Computed values

With r²SCAN+rVV10, we obtain for a single Rh adatom on 1L-MoS₂ (remark: this method missed its lab check on metal adatoms) an adsorption energy referenced to the isolated gas-phase atom (negative if bound) of -2.976 eV.
With GGA-PBEsol, we obtain for an adsorbed Ru monomer on a pseudomorphic Ag double layer on W(110) (remark: the same calculation in r2SCAN+rVV10 missed its lab check on metal adatoms; the adatom is partly embedded, or the surface buckles under it; probably depends on the cell's size; the added element's arrangement is assumed) an adsorption energy referenced to the isolated gas-phase atom (negative if bound) of -3.396 eV.
Calculations on a single Ir atom adsorbed on the Mo(110) surface at a biaxial tensile strain of 1.5% with r²SCAN+rVV10 (remark: this method missed its lab check on metal adatoms) yield an adsorption energy referenced to the isolated gas-phase atom (negative if bound) of -7.474 eV.
Calculations on an isolated Mg adatom on Ni(111) with RPBE (remark: the same calculation in r2SCAN+rVV10 missed its lab check on metal adatoms) yield an adsorption energy referenced to the isolated gas-phase atom (negative if bound) of -1.813 eV.
With RPBE, we obtain for the Cu monomer on a monolayer of Ag strained pseudomorphically to Ru(0001) (remark: the same calculation in r2SCAN+rVV10 missed its lab check on metal adatoms; the added element's arrangement is assumed) an adsorption energy referenced to the isolated gas-phase atom (negative if bound) of -1.994 eV.
Calculations on a single Co adatom on Cu(111) with Al in a quarter of its top layer with GGA-PBEsol (remark: the same calculation in r2SCAN+rVV10 missed its lab check on metal adatoms; the added element's arrangement is assumed) yield an adsorption energy referenced to the isolated gas-phase atom (negative if bound) of -3.506 eV.
Calculations on a single In atom adsorbed on Si(111) with a monolayer of H (one atop each top-layer Si atom) with rev-vdW-DF2 (remark: the same calculation in r2SCAN+rVV10 missed its lab check on metal adatoms; a lower site between the capping atoms may have been missed) yield an adsorption energy referenced to the isolated gas-phase atom (negative if bound) of -0.787 eV.
Calculations on a single Mo adatom on Co(0001) with Ta in a quarter of its top layer with RPBE (remark: the same calculation in r2SCAN+rVV10 missed its lab check on metal adatoms; the added element's arrangement is assumed) yield an adsorption energy referenced to the isolated gas-phase atom (negative if bound) of -4.539 eV.
With GGA-PBEsol, we obtain for an isolated Rh adatom on Rh(111) with 0.25 ML of Al substituted into the surface layer (remark: the same calculation in r2SCAN+rVV10 missed its lab check on metal adatoms; the added element's arrangement is assumed) an adsorption energy referenced to the isolated gas-phase atom (negative if bound) of -5.185 eV.
With r²SCAN+rVV10, we obtain for an adsorbed Mo monomer on a pseudomorphic Pt double layer on Ir(111) (remark: this method missed its lab check on metal adatoms; functionals disagree on its spin; the added element's arrangement is assumed) an adsorption energy referenced to the isolated gas-phase atom (negative if bound) of -3.898 eV.
Calculations on an isolated Ni adatom on Ta(110) with RPBE (remark: the same calculation in r2SCAN+rVV10 missed its lab check on metal adatoms) yield an adsorption energy referenced to the isolated gas-phase atom (negative if bound) of -4.561 eV.
With r²SCAN+rVV10, we obtain for a Cu monomer on bare MgO(100) (remark: this method missed its lab check on metal adatoms) an adsorption energy referenced to the isolated gas-phase atom (negative if bound) of -1.364 eV.
Calculations on a single Rh adatom on a clean WC(0001) slab terminated by W with rev-vdW-DF2 (remark: the same calculation in r2SCAN+rVV10 missed its lab check on metal adatoms) yield an adsorption energy referenced to the isolated gas-phase atom (negative if bound) of -6.314 eV.
Calculations on an individual silicon adatom on the surface of monolayer 1T-HfS₂ with r²SCAN+rVV10 (remark: not checked against measurements; may depend on the cell and k-mesh) yield an adsorption energy referenced to the isolated gas-phase atom (negative if bound) of -2.319 eV.